{"compound": "MgAl₂O₄", "space_group": "R3m", "system": "uniaxial ε_[11-20] = -3.6%, ε_⊥ = 0", "method": "DFT-r2SCAN", "m_e* [m_0]": 0.45}